DFT results

B3 Ca1 Pt6 in P$\bar{3}$m1 / r²SCAN / volume per atom 16 Å³ per atom